Computed values

| Formula | Space group | System | Theory | Remark | MLIP energy of adjacent coadsorbed H2O fragments (MLIP-relaxed structures) [eV] |
|---|---|---|---|---|---|
| iron palladium antimonide (Fe3PdSb8) | No. 10 | (110) surface plane | PET-MAD, on structures that it relaxed and DFT didn't | on (110), next to Fe and Sb | 0.20 |
| tantalum zinc carbide (Ta3Zn3C) | No. 227 | (111) surface plane | PET-MAD, on structures that it relaxed and DFT didn't | on the Zn side of (111), O next to Ta and Zn, H to Ta | -2.90 |
| zirconium tantalum carbide (ZrTa2C3) | No. 164 | (10-12) surface plane | PET-MAD, on structures that it relaxed and DFT didn't | on (10−12), O next to Zr, H to C | -1.24 |
| ε1-tricopper germanide | No. 59 | (001) surface plane | PET-MAD, on structures that it relaxed and DFT didn't | on (001), O next to Cu and Ge, H to Cu | -0.09 |
| inverse perovskite Ti3InN | - | (100) surface plane | PET-MAD, on structures that it relaxed and DFT didn't | on the Ti2N side of (100), O next to Ti, H to N | -1.74 |
| V4Ge2C | No. 189 | (11-20) surface plane | PET-MAD, on structures that it relaxed and DFT didn't | on the VGe side of (11−20), next to V | -2.62 |
| FeCo5 intermetallic | No. 65 | (131) surface plane | PET-MAD, on structures that it relaxed and DFT didn't | on (131), next to Co and Fe | -1.75 |